Simulation summary

[RPBE] W2Te3S, nanosheet (remark: doubtful: it includes the strain energy of another functional's geometry): E_mix (reference: WTe2 and WS2 sheets of the same type) = 12.56 meV atom⁻¹